[DFT-r2SCAN] CaBeZr₂N₄ (Cmcm, #63): calculated energy band gap = 0.87 eV